* H jump along Si(0)–Ge–CH2 with Ge in place of Si(II) and CH2 in place of O at the SiO2/Si(110) interface (model H, entry 20, d(Si–Si) = 2.40 Å, θ(Si–O–Si) = 129°, strain ε = +3.0%): DFT-HSE06 energy change in the hop -0.276 eV, migration barrier 1.66 eV
* O hopping along O-Si⁴⁺-O at a Si(110)/SiO2 interface, model G (around 40: Si-O-Si 165° and 133°) at -0.1% strain: PET-MAD (a learned potential) energy change in the hop -0.211 eV, migration barrier 0.594 eV
* Al moving from one O to the next past their shared Si⁴⁺ in model A of non-crystalline SiO2 (around site 76, with Si-O-Si angles of 137° and 158°): PET-MAD (a learned potential) energy change in the hop 0.707 eV, migration barrier 1.34 eV
* B hopping along O-Si⁴⁺-O in amorphous SiO2 with an oxygen vacancy (around 14: Si-O-Si 120° and 162°) at +5.0% strain: PET-MAD (a learned potential) energy change in the hop -1.44 eV, migration barrier 0.705 eV